compound	symmetry	system	theory	remark	result
diamond-cubic Ge	Fd-3m	Si on Ge's site next to Si on Ge's site, at the measured lattice, charge 0, D3d symmetry, local vibrational mode: the 3rd highest of 3, shared by the defect's Si and Si, 2-fold degenerate	RPBE	-	harmonic frequency calculated in the 64-atom host supercell with one k-point 358 cm-1
diamond cubic Si	Fd3̄m, cubic	gallium–iron complex (Ga(Si)–Feᵢ), net spin 4 μB at charge +1 and 3 μB at charge 0	DD-r2SCAN	the carrier changes its orbital on the way; such barriers missed their lab check, and real ones can be far lower	activation barrier for capture of an electron at charge +1, Marcus model 2.46 eV; hole capture barrier from Marcus theory (initial charge state 0) 0.04 eV
a-In₂O₃	-	In atom (bonded to 5 O at 2.07 to 2.24 Å), defect-free, quenched sample 7	HSE06 on r2SCAN geometries	such values missed their lab check, which had only other elements; a learned potential made the glass	nuclear quadrupole interaction constant C_Q(¹¹⁵In) 201 MHz
clean β-Ga₂O₃(010) surface	-	F atom (bonded to 2 Ga of the surface; one of 3 alike) of reacted NF3 (split into NO (with O from the slab, with no bond to the surface) and 3 × F (on Ga)), coverage 0.73 per nm²	PBEsol ΔSCF on r2SCAN+rVV10 geometries	its lab check passed, but had no case like this; the surface is metastable, as it has a lower form; other products may be lower	BE(F 1s) relative to E_vac of the surface prior to adsorption (single-line experimental calibration) 691.04 eV